Calculated properties

r²SCAN+rVV10 predicts that Sr-doped polar orthorhombic Hf₀.₅Zr₀.₅O₂ (Pca2₁) with Sr on 3.12% of cation sites and charge-compensating vacancies on 1.56% of O sites ((001) film, equibiaxial strain 0%, one SQS realization, cell contents Zr₁₆Hf₁₅SrO₆₃) has an effective coordination number of oxygen of 3.4 and a mean bond length around O of 2.137 angstrom.
r²SCAN+rVV10 predicts that Al-doped polar orthorhombic Hf₀.₇₅Zr₀.₂₅O₂ (Pca2₁) with Al on 12.5% of cation sites and charge-compensating vacancies on 3.12% of O sites (σ = 0, single SQS configuration, Hf₂₁Zr₇Al₄O₆₂) has an effective coordination number of oxygen of 3.1 and a mean bond length around O of 2.080 angstrom.
r²SCAN+rVV10 predicts that (La,Sc):HfO₂, tetragonal P42/nmc, 3.12% La plus 3.12% Sc cation-site substitution with compensating vacancies on 1.56% of O sites (σ = 0, single SQS configuration, Hf₃₀LaScO₆₃) (remark: the tetragonal cell is distorted, and is tetragonal only on average) has an effective coordination number of oxygen of 3.4 and a mean bond length around O of 2.139 angstrom.
r²SCAN+rVV10 gives polar orthorhombic (Pca21) ZrO2 with Y on 6.25% of the cation sites, Ti on 3.12% of the cation sites and compensating vacancies on 1.56% of the O sites (stress-free, one quasi-random Zr29Y2TiO63 cell) an effective coordination number of oxygen of 3.4 and a mean bond length around O of 2.142 angstrom.
r²SCAN+rVV10 predicts that tetragonal (P42/nmc) Hf0.5Zr0.5O2 with Be on 3.12% of the cation sites and compensating vacancies on 1.56% of the O sites (clamped to the polar phase's (111) plane at +2% biaxial strain, in its own lowest orientation, one quasi-random Zr16Hf15BeO63 cell) (remark: the tetragonal cell is distorted, and is tetragonal only on average) has an effective coordination number of oxygen of 3.2 and a mean bond length around O of 2.118 angstrom.
r²SCAN+rVV10 predicts that Ca-doped polar orthorhombic Hf₀.₅Zr₀.₅O₂ (Pca2₁) with Ca on 6.25% of cation sites and charge-compensating vacancies on 3.12% of O sites ((111) film, equibiaxial strain -2%, one SQS realization, cell contents Hf₁₅Zr₁₅Ca₂O₆₂) has an effective coordination number of oxygen of 3.4 and a mean bond length around O of 2.122 angstrom.
r²SCAN+rVV10 gives Mg-substituted Pbca Hf₀.₅Zr₀.₅O₂ (antipolar orthorhombic), Mg/(all cations) = 3.12%, compensating O vacancy site fraction = 1.56% (film constrained in plane to the (111) net of the polar phase, biaxially strained by -2%, own lowest-energy orientation, alloy modeled by one Zr₁₆Hf₁₅MgO₆₃ SQS) an effective coordination number of oxygen of 3.4 and a mean bond length around O of 2.124 angstrom.
r²SCAN+rVV10 gives P42/nmc-phase Hf₀.₅Zr₀.₅O₂ whose cation sites are 3.12% Mn and whose O sites are 1.56% vacant, the vacancies compensating the dopant (σ = 0, single SQS configuration, Zr₁₆Hf₁₅MnO₆₃) an effective coordination number of oxygen of 3.3 and a mean bond length around O of 2.145 angstrom.
r²SCAN+rVV10 gives vacancy-compensated Zn-doped Hf₀.₅Zr₀.₅O₂ (monoclinic, P21/c) with 9.38% Zn on cation sites and 4.69% vacancies on O sites (σ = 0, single SQS configuration, Zr₁₅Hf₁₄Zn₃O₆₁) an effective coordination number of oxygen of 3.4 and a mean bond length around O of 2.120 angstrom.
r²SCAN+rVV10 gives vacancy-compensated Sc-doped Hf₀.₅Zr₀.₅O₂ (monoclinic, P21/c) with 6.25% Sc on cation sites and 1.56% vacancies on O sites (film constrained in plane to the (001) net of the polar phase, biaxially strained by 0%, own lowest-energy orientation, alloy modeled by one Hf₁₅Zr₁₅Sc₂O₆₃ SQS) an effective coordination number of oxygen of 3.4 and a mean bond length around O of 2.130 angstrom.
r²SCAN+rVV10 gives yttrium-doped monoclinic Hf₀.₅Zr₀.₅O₂, S.G. P21/c, 6.25% cation-site doping, O-site vacancies 1.56% compensating and 3.12% uncompensated (σ = 0, single SQS configuration, Hf₁₅Zr₁₅Y₂O₆₁) (remark: an electronic state is unsure) an effective coordination number of oxygen of 3.4 and a mean bond length around O of 2.135 angstrom.
r²SCAN+rVV10 predicts that Si-doped monoclinic Hf₀.₅Zr₀.₅O₂ (P21/c) with 6.25% of cation sites substituted (film constrained in plane to the (001) net of the polar phase, biaxially strained by +1%, own lowest-energy orientation, alloy modeled by one Hf₁₅Zr₁₅Si₂O₆₄ SQS) has an effective coordination number of oxygen of 3.1 and a mean bond length around O of 2.074 angstrom.